Computed values

HSE06 predicts that Lu6WO12 (No. 148) has a calculated minimum direct energy gap of 4.344 eV.
r2SCAN gives Pb2H6Zn (P21/c) a calculated minimum direct energy gap of 1.769 eV.
LDA predicts that anosovite-type Ta3N5 has a calculated minimum direct energy gap of 1.355 eV.
r2SCAN predicts that AuSbO2 (No. 166) (under biaxial strain of -2% in the (0001) plane) (remark: doubtful: the gap is so narrow that the bands may be crossed or inverted) has a calculated minimum direct energy gap of 1.826 eV.
HSE06+D3 gives C10H3Br2Cl2IN2 (No. 1) (external pressure of 1 GPa) a calculated minimum direct energy gap of 4.100 eV.
HSE06+D3(BJ) predicts that CN6O (No. 62) (external pressure of 1 GPa) has a calculated minimum direct energy gap of 4.780 eV and a median photon energy hν for optical transitions of 7.776 eV.
rVV10 gives C10H5Cl2NO2 (No. 2) (external pressure of 1 GPa) a calculated minimum direct energy gap of 2.664 eV.
DD-RSH-CAM gives RbTaP2O8 (No. 12) (uniaxial [001] strain of +1%) a calculated minimum direct energy gap of 7.425 eV.